At the PBEsol level, ZnHf4N3 (P63/mmc) shows an incompressibility of 200 GPa.
At the r2SCAN level, a (121) slab of O4VZn2 (Imma, no. 74) shows an E_surf of 1.09 J/m2.